{"compound": "GaSb2Se", "space_group": "C2/m", "system": "started as C2/m", "method": "r²SCAN", "formation energy from the elements [eV per atom]": -0.26}